Simulation summary

Compound; Space group; System; Method; Result; lab value
rhombohedral ZnAlPSe; #160; -; r²SCAN; lowest zone-center optical phonon frequency (negative if imaginary) 83.27 1/cm; -
hexagonal Mo2AuC; #194; -; PET-OMAD-S (machine-learned potential); lowest zone-center optical phonon frequency (negative if imaginary) 62.23 1/cm; -
full-Heusler FeCo2Ge; -; uniaxial strain ∥ [111]: +1.6%, transverse dimensions constant; MACE-MPA-0 (machine-learned potential); lowest zone-center optical phonon frequency (negative if imaginary) 175.1 1/cm; -
L10 CoPt; #123; -2.4% axial strain in the [110] direction; r²SCAN; lowest zone-center optical phonon frequency (negative if imaginary) 140.1 1/cm; -
cubic Zn4SnSiO8; #216; -; r²SCAN; "lowest zone-center optical phonon frequency (negative if imaginary) 83.48 1/cm; mean κ_lat (T = 300 K) 4.310 W/(m·K); mean phonon thermal conductivity κph at 300 K, excluding phonon-isotope scattering 4.351 W/(m·K)"; -
rhombohedral Ga4AlP2As3; #160; biaxial ε∥ = +3%, (0001) plane; GGA-PBEsol; lowest zone-center optical phonon frequency (negative if imaginary) 45.68 1/cm; -
trigonal Al3N2P; #157; -; r²SCAN; "lowest zone-center optical phonon frequency (negative if imaginary) 179.1 1/cm; mean κ_lat (T = 300 K) 39.19 W/(m·K); κph(300 K) perpendicular to the c axis 37.58 W/(m·K); lattice thermal conductivity parallel to c (300 K) 42.41 W/(m·K); mean phonon thermal conductivity κph at 300 K, excluding phonon-isotope scattering 39.20 W/(m·K)"; -
orthorhombic indium(III) oxide; #60; uniaxial strain ∥ [010]: +1.5%, transverse dimensions constant; r²SCAN+D4; "lowest zone-center optical phonon frequency (negative if imaginary) 96.79 1/cm; average electronic part of the relative permittivity 4.722; directionally averaged long-wavelength refractive index 2.173"; "unstrained In2O3 (Ia-3): refractive index = 1.95 (at 1250 nm); unstrained In2O3 (bixbyite, Ia-3): electronic permittivity = 4.6"
Sn4STe3; R-3m; +2% uniaxial strain along [11-20]; r²SCAN; lowest zone-center optical phonon frequency (negative if imaginary) -80.54 1/cm; -
Sn5C2Ge3; R3m; at 4 GPa; r²SCAN; lowest zone-center optical phonon frequency (negative if imaginary) 34.53 1/cm; -
orthorhombic Al3P2As; #44; -; PET-OMAD-S (machine-learned potential); "lowest zone-center optical phonon frequency (negative if imaginary) 102.0 1/cm; mean κ_lat (T = 300 K) 38.96 W/(m·K); mean phonon thermal conductivity κph at 300 K, excluding phonon-isotope scattering 38.96 W/(m·K)"; -
Cd3SeC3; P-6m2; -; HISS; lowest zone-center optical phonon frequency (negative if imaginary) -478.1 1/cm; -
rhombohedral PbSi3Ge4; #160; -; GGA-PBEsol; lowest zone-center optical phonon frequency (negative if imaginary) 31.23 1/cm; -
ZrTiCu; P4/nmm; -; GGA-PBEsol; "lowest zone-center optical phonon frequency (negative if imaginary) 84.07 1/cm; ρph(300 K) in the ab plane 29.96 μΩ·cm; ρc (phonon-limited, 300 K) 44.84 μΩ·cm; dimensionless electron–phonon coupling λel-ph 0.426; electron mean free path λ (300 K) 4.955 nm"; -
B19 MoRh; #51; +2.4% axial strain in the [010] direction; BEEF-vdW; lowest zone-center optical phonon frequency (negative if imaginary) 54.32 1/cm; -
BaPdZn2; R-3m; +3.6% biaxial strain in the (0001) plane; optB88-vdW; lowest zone-center optical phonon frequency (negative if imaginary) 50.59 1/cm; -